Calculated properties

Compound  Symmetry  Functional  Remark  Bulk modulus B [GPa]
Gd₂CoAl₄Sn₂  No. 139  MACE-MPA-0 (machine-learned potential)  -  82
Cu₈Sn₃  No. 12  r²SCAN  -  115
Ti₂Pd₃NiGe₃  No. 38  SevenNet-l3i5 (machine-learned potential)  -  149
Ba₄Bi₂S  No. 139  MACE-MPA-0+D3(BJ) (machine-learned potential)  -  27
Nb2RuAg3  P63/mmc  PET-OMat-S (machine-learned potential)  -  144
Rb₂ZnHgF₆  No. 225  PET-MAD-S 1.6 (machine-learned potential)  -  69
K2AgAuS2  C2/m  GGA-PBEsol  -  18
NbFe₄Co  No. 216  PET-OMat-S (machine-learned potential)  -  178
RuNi₃Cu₄  No. 35  GGA-PBEsol  -  208
CdZrF6  R-3  CHGNet 0.3.0 (machine-learned potential)  doubtful: the cell is unstable against strain in DFT  7
Ta₉Ir  No. 12  PET-OMat-S (machine-learned potential)  -  203
Zr₅S₈  No. 166  GFN1-xTB (tight binding)  doubtful: it relaxed to a cell whose proportions differ from the given one's by over 8%  44